Simulation summary

MgInGaTe4 (space group P3m1)
functional: HSEsol
ΔE_f: -0.57 eV atom⁻¹

NaBiTeSe (space group P3m1), no spin
functional: r2SCAN+rVV10
ΔE_f: -0.73 eV atom⁻¹

Y2Se3 (space group Immm)
functional: r2SCAN+rVV10
V/N: 28.9 Å³ per atom

Hf3TaO4N3 (space group R3m)
functional: HSE
calculated VBM–CBM gap: 4.30 eV

CaMgO2 (space group R-3m)
functional: r²SCAN
electronic dielectric permittivity ε_el (r2SCAN meta-GGA): 3.38

Pt2CuZn (space group I4/mmm)
functional: r2SCAN+rVV10
shear modulus of elasticity: 67 GPa
Young's modulus E: 182 GPa

Cs2PbTa2O7 (space group Fmm2)
functional: DD-r2SCANH with spin-orbit coupling
calculated VBM–CBM gap: 4.83 eV

Ni2MnTeO6 (space group R3)
functional: r2SCAN+U
maximum local magnetic moment: 4.11 Bohr magnetons
net magnetization: 0.11 T
energy of the lowest non-ferromagnetic order relative to the ferromagnetic state: -26 meV per magnetic atom